First-principles data

r2SCAN+rVV10 run on FeIr3 (Pm-3m) (remark: not the ground state) finished: volume = 13.7 Å³/atom
SevenNet-0+D3(BJ) (machine-learned potential) run on CGeO6Si (P2) finished: energy of formation = -1.76 eV/atom